First-principles data

* In2BNP2 (Cm), -0.75% uniaxial strain along [001]: HISS volume 16.6 Å^3/atom
* InTlBi₂ (I4̄2d): SevenNet-0 (machine-learned potential) volume 41.2 Å^3/atom